DFT results

[DFT (PBEsol)] Os2PO5 (I41/amd): ΔHf = -0.92 eV/atom
[HSE06 hybrid DFT] monoclinic Os3Pd4 (#12): ΔHf = 0.22 eV/atom
[PET-OMAD-S (machine-learned potential)] tetragonal BaAu3Ge (#107): ΔHf = -0.50 eV/atom
[SevenNet-0 (machine-learned potential)] Hf6CO2 (P-31m): ΔHf = -1.36 eV/atom
[r2SCAN+SOC] Zr3SiC (Cmcm) (remark: doubtful: it includes the strain energy of another functional's geometry): ΔHf = -0.92 eV/atom
[PET-OMAD-S (machine-learned potential)] rock-salt tantalum carbide (#225): ΔHf = -0.69 eV/atom; vs observed: formation enthalpy -34 kcal/mol, or -0.737 eV/atom (298 K)
[rMS-RPBEl] orthorhombic BaH2TeO2F4 (#31) (remark: doubtful: it includes the strain energy of another functional's geometry): ΔHf = -1.96 eV/atom
[MACE-MPA-0 (machine-learned potential)] monoclinic Cu2ZnIn2S5 (#8): ΔHf = -0.55 eV/atom
[r2SCAN meta-GGA] tetragonal CaCo2N2 (#140): ΔHf = -0.31 eV/atom
[DFT (PBEsol)] monoclinic Ca2Ag3Au5P4 (#6): ΔHf = -0.35 eV/atom
[r2SCAN meta-GGA] monoclinic NaO2Cl (#15): ΔHf = -0.72 eV/atom; vs observed: formation enthalpy -73.85 kcal/mol, or -0.8006 eV/atom (298 K)
[r2SCAN-L] orthorhombic Sr2Ni4Mg3Zn3 (#65): ΔHf = -0.14 eV/atom
[SevenNet-l3i5 (machine-learned potential)] tetragonal Zr3Mn2Zn (#123): ΔHf = -0.15 eV/atom
[r2SCAN meta-GGA] monoclinic Ag4Te3SeS2 (#8): ΔHf = -0.03 eV/atom
[PET-OMat-S+D3(BJ) (machine-learned potential)] rhombohedral Al5GaN5P (#146): ΔHf = -1.11 eV/atom
[DFT (PBEsol)] monoclinic YLu3Sc4In2N10 (#5): ΔHf = -1.55 eV/atom
[HSE06 hybrid DFT] tetragonal La4AlInO (#107): ΔHf = -1.12 eV/atom
[DFT (PBEsol)] hexagonal Sc4GeN3 (#194): ΔHf = -1.78 eV/atom
[PET-OMat-S (machine-learned potential)] trigonal Pt2PdSn6 (#164): ΔHf = -0.42 eV/atom
[DFT (PBEsol)] tetragonal Ta10Ge5Si (#97): ΔHf = -0.46 eV/atom
[HSE06 hybrid DFT] cubic Mo6CuPt (#200): ΔHf = 0.07 eV/atom
[MS0] rhombohedral MgBiO3 (#148) (remark: doubtful: it includes the strain energy of another functional's geometry): ΔHf = -1.71 eV/atom
[DFT-LDA] monoclinic Ag2In2STe2Se (#5) (remark: doubtful: it includes the strain energy of another functional's geometry): ΔHf = -0.27 eV/atom
[HSE06 hybrid DFT] cubic Ag4MoWO8 (#216): ΔHf = -1.24 eV/atom
[PET-MAD-S 1.6 (machine-learned potential)] tetragonal IrRhGe4 (#141): ΔHf = -0.26 eV/atom
[AM05] SrAs2Se2S2 (P1): ΔHf = -0.62 eV/atom
[r2SCAN meta-GGA] double perovskite La2CoPtO6: ΔHf = -2.38 eV/atom
[DFT-LDA] monoclinic Cs2ZnSnTe2Se2 (#5): ΔHf = -0.73 eV/atom
[r2SCAN meta-GGA] hexagonal Hf6MnAs2 (#189) (remark: doubtful: it includes the strain energy of another functional's geometry): ΔHf = -0.61 eV/atom
[SevenNet-0 (machine-learned potential)] trigonal Ru3CuAl2 (#164): ΔHf = -0.26 eV/atom
[vdW-DF3-opt1] orthorhombic Y2Rh2In (#71) (remark: doubtful: it includes the strain energy of another functional's geometry): ΔHf = -0.79 eV/atom
[DFT-LDA] hexagonal LaRu (#194) (remark: doubtful: it includes the strain energy of another functional's geometry): ΔHf = -0.08 eV/atom